crystal, space group, case, functional, remark, result
Al8Pt4RhIr, "P2/m, No. 10", -, r²SCAN, -, formation energy -1.10 eV/atom
Fr5BrClI3, "Cm, No. 8", -, PBEsol, -, formation energy -1.70 eV/atom
Sc6Al2O, Fm-3m, -, SevenNet-0 (machine-learned potential), -, Poisson's ratio (Hill average) 0.337; longitudinal speed of sound in a polycrystal 6.657 km/s; transverse speed of sound in a polycrystal 3.304 km/s; elastic Debye temperature 416.5 K
Al3GaInAs3Sb2, "C222, No. 21", -, PBEsol, -, volume 26.3 Å³/atom
Al5In2As5Sb2, "Cm, No. 8", "neutral Sb vacancy (site 2 of 2), 42-atom cell, from the pure elements", LDA, doubtful: it includes the strain energy of another functional's geometry, formation energy 3.44 eV
Bi2CdBa2, "Cmc21, No. 36", "neutral Cd vacancy, 30-atom cell, from the pure elements", PBEsol+D3, doubtful: it includes the strain energy of another functional's geometry, formation energy 1.64 eV
AlScY2N4, "C2/m, No. 12", "(010) slab, 8.1 Å film", HSEsol, -, computed band gap 1.59 eV
ordered Hg0.5Zn0.5S, "Pna21, No. 33", "(010) slab, 11.9 Å film", Stillinger-Weber (force field), -, surface energy 0.90 J/m2
NiNbAs, "Pnma, No. 62", "(100) slab, 6.2 Å film", HSE06, -, density of states within about 0.2 eV of the Fermi level 0.378 states/eV per atom
Ti2V2C3N, R-3m, "Fe substituting for V, 1 in 8", r2SCAN+SOC, -, density of states within about 0.4 eV of the Fermi level 0.377 states/eV per atom
ZrNi8Zn3, P3m1, "neutral Ni vacancy (site 1 of 4), 36-atom cell", r²SCAN, -, density of states within about 0.4 eV of the Fermi level 0.941 states/eV per atom
L12 Ru3Nb, -, "Cr at the Nb position, 1 in 8", PBEsol, doubtful, substitution energy 1.00 eV
Co2ZrY2, "Immm, No. 71", -, PBEsol, -, bulk modulus 95 GPa
InNb5, "P4/mmm, No. 123", "(110) slab, 9.6 Å film", optB88-vdW, -, work function 4.77 eV
IrRuSrSi2, "I-4m2, No. 119", "(100) slab, 8.3 Å film", PBEsol, -, work function 4.10 eV
Sn2CuLi2, "I41/amd, No. 141", "(001) slab, 9.6 Å film", HSE06, -, computed band gap 0.00 eV